Simulation summary

BaNdGaO4 in P212121, Va_{Ga} by r2SCAN with HSE06 band edges (remark: further charges may be stable) -> FWHM at 300 K of the luminescence from electron capture by a centre of charge -2 0.63 eV
KLaTe2 in R-3m, Mg on La's site by r2SCAN+rVV10 with HSE06 band edges -> FWHM at 300 K of the luminescence from electron capture by a centre of charge 0 0.47 eV